First-principles data

CuHg2BS4 (I-4), Cu vacancy, in the growth that favours it most
functional: r2SCAN with HSE06 band edges
formation energy with Fermi level at valence band top (charge +1): 1.45 eV
formation energy with Fermi level at valence band top (charge 0): 0.89 eV
formation energy with Fermi level at valence band top (charge -1): 0.92 eV

monoclinic Y₂O₃ (C2/m), (100) slab, outermost layer a half-occupied layer of O, subsurface YO
functional: DFT (r2SCAN)
surface energy: 1.25 J/m²
expt.: Y2O3 (monoclinic, C2/m): mean surface energy = 2.78 J/m² (surface enthalpy)